Computed values

Task: estimate the r2SCAN result for Ti-site Bi in eta-carbide-type Cu3OTi3 (1 of 12 replaced).
Answer: density of states N(E) averaged over approximately EF ± 0.4 eV 0.776 states/eV per atom

Task: estimate the HSE06 result for a (100)-oriented intermetallic YPd2Sn2 surface in No. 129 (6.6 Å thick).
Answer: E_vac − EF 4.07 eV